DFT results

[DFT-LDA] tetragonal Nb₄N₅ [#87], uniaxially strained by -0.75% along [100]: average DOS within approximately ±0.2 eV of the Fermi level = 0.214 states/eV per atom
[MS-B86bl] hexagonal NiCo₂SiGe [#187], pressure: 12 GPa: average DOS within approximately ±0.2 eV of the Fermi level = 0.806 states/eV per atom
[HSE06 hybrid DFT] tetragonal CuPtNiAl₃ [#99]: average DOS within approximately ±0.2 eV of the Fermi level = 0.229 states/eV per atom
[vdW-DF2] orthorhombic LaCu₄Ga [#65]: average DOS within approximately ±0.2 eV of the Fermi level = 0.469 states/eV per atom
[OFR2] trigonal Lu₃Zr₂N₄ [#164], at the lattice parameters of Y₃Zr₂N₄: average DOS within approximately ±0.2 eV of the Fermi level = 0.402 states/eV per atom
[DFT (PBEsol)] rhombohedral La₂RuLi₃ [#166]: average DOS within approximately ±0.2 eV of the Fermi level = 0.674 states/eV per atom, orientationally averaged unscreened plasma frequency = 3.313 eV, free-carrier plasma energy in the ab plane = 3.114 eV, unscreened plasma frequency along c = 3.679 eV, ⟨ρλ⟩ (orientational average) = 19.88 10⁻¹⁶ Ω m², (ρλ)_ab = 21.14 10⁻¹⁶ Ω m²
[DFT (PBEsol)] tetragonal SrMg₂In₂ [#139]: average DOS within approximately ±0.2 eV of the Fermi level = 0.444 states/eV per atom
[DFT-LDA] tetragonal Mg₅PdSn [#123]: average DOS within approximately ±0.2 eV of the Fermi level = 0.279 states/eV per atom
[PBEsol+SOC] TiTaCo2Ge2 [P4mm], on the lattice of TiTaV2Ge2: average DOS within approximately ±0.2 eV of the Fermi level = 1.270 states/eV per atom, largest atomic spin magnetic moment = 0.618 Bohr magnetons, max. abs. orbital moment on a single atom = 0.052 Bohr magnetons
[rev-vdW-DF2] Zr4GeC2P [P-6m2]: average DOS within approximately ±0.2 eV of the Fermi level = 0.336 states/eV per atom
[HSE06 hybrid DFT] CaZnIn5 [P4/mmm]: average DOS within approximately ±0.2 eV of the Fermi level = 0.339 states/eV per atom
[HSE06 hybrid DFT] orthorhombic La₂Ag₂Al [#71], at the lattice parameters of Ca₂Ag₂Al: average DOS within approximately ±0.2 eV of the Fermi level = 0.817 states/eV per atom
[r2SCAN meta-GGA] BaCaCu [P4/nmm], on the lattice of BaCaZn: average DOS within approximately ±0.2 eV of the Fermi level = 0.951 states/eV per atom, orientationally averaged unscreened plasma frequency = 3.478 eV, free-carrier plasma energy in the ab plane = 3.557 eV, unscreened plasma frequency along c = 3.313 eV, ⟨ρλ⟩ (orientational average) = 18.75 10⁻¹⁶ Ω m², (ρλ)_ab = 17.14 10⁻¹⁶ Ω m²
[optB86b-vdW] orthorhombic K₂AuBr₂Cl₂ [#65], -1.5% equibiaxial strain in (001), other strain components zero: average DOS within approximately ±0.2 eV of the Fermi level = 0.409 states/eV per atom, total energy per atom referenced to zero strain = 2.290 meV per atom, direction-averaged in-plane stress σ_ip (positive for tension) = -0.719 GPa
[HSE06 hybrid DFT] trigonal HfZn₂ [#164]: average DOS within approximately ±0.2 eV of the Fermi level = 0.314 states/eV per atom
[optPBE-vdW] HfFeNiSi2 [I-4m2]: average DOS within approximately ±0.2 eV of the Fermi level = 0.605 states/eV per atom, G_Hill = 93.41 GPa, E_Hill = 238.8 GPa, elastic constant C11 = 274.9 GPa, elastic constant C12 = 127.4 GPa, elastic constant C13 = 127.2 GPa